Simulation summary

[rev-vdW-DF2//r²SCAN+rVV10] bare (0001) face of ruthenium, reaction [CH3S]* + HfCp(NMe2)3 → NMe2* + [CH3S]Hf(C5H5)(NMe2)2 (HfCp(NMe2)3 = (cyclopentadienyl)tris(dimethylamido)hafnium) at a full inhibitor layer of methanethiol (bound by MeSH → CH3S* + ½ H2; 6.3 per nm²), less one molecule per cell,, 1.57 nm² cell (remark: not checked against measurements): reaction energy (from the separated reactants to the adsorbed products) = 1.75 eV